Calculated properties

α-quartz SiO2(10-10) with 7.6 vicinal silanols per nm², band of the Si-O stretch of OH bonded to Si (mixed with the motion of the slab's own bonds; the lower in wavenumber of 2 such; 5 modes per cell), 1.3 nm² cell
functional: GGA-PBEsol
remark: not checked against measurements
infrared intensity (per cell, field normal to the surface): 8.7 km/mol

reaction RuO(dmpd)* → RuO* + dmpd* on Ru(0001), dmpd: 2,4-dimethylpentadienyl
functional: optB88-vdW//rev-vdW-DF2
remark: the same calculation in rev-vdW-DF2 missed its lab check; the barrier may be far too high, as the path may not begin at the reactant's lowest pose; an earlier saddle may be higher
activation barrier from the adsorbed reactant: 1.03 eV